* wurtzite GaN (P63mc), As on N's site next to a vacancy of Ga, net spin 0 μB at charge -1 and 1 μB at charge -2: r2SCAN meta-GGA (remark: the same atoms are lower as another defect; one charge is never the lowest (negative U); such values missed their lab check) emission width at 0 K (hole capture at charge -2) 0.34 eV
* diamond cubic Si, Sn on a lattice site neighboring the H interstitial, total magnetic moment 1 μB for q = 0 and 0 μB for q = -1: HISS (remark: one charge is never the lowest (negative U); such values missed their lab check) emission width at 0 K (electron capture at charge 0) 0.13 eV, emission width at 0 K (hole capture at charge -1) 0.11 eV
* α-quartz SiO2, Au interstitial, total magnetic moment 1 μB for q = 0 and 0 μB for q = -1, metastable configuration at q = 0: r2SCAN meta-GGA (remark: one charge is never the lowest (negative U); such values missed their lab check) emission width at 0 K (electron capture at charge 0) 0.57 eV, emission width at 0 K (hole capture at charge -1) 0.53 eV
* 4H-SiC, Pt interstitial, total magnetic moment 1 μB for q = +1 and 0 μB for q = 0: DD-r²SCAN (remark: such values missed their lab check) emission width at 0 K (electron capture at charge +1) 0.42 eV, emission width at 0 K (hole capture at charge 0) 0.32 eV
* monoclinic HfO2 (P21/c), F interstitial neighboring the H interstitial, total magnetic moment 1 μB for q = -1 and 0 μB for q = -2, metastable configuration at q = -1: DD-r²SCAN (remark: one charge is never the lowest (negative U); the pair isn't bound at some charges; the host also self-traps holes; such values missed their lab check) emission width at 0 K (hole capture at charge -2) 0.57 eV
* β-Si3N4 (P63/m), Si self-interstitial, total magnetic moment 1 μB for q = -3 and 0 μB for q = -4, metastable configuration at q = -4: r2SCAN meta-GGA (remark: an unsure charge correction; such values missed their lab check) emission width at 0 K (hole capture at charge -4) 0.54 eV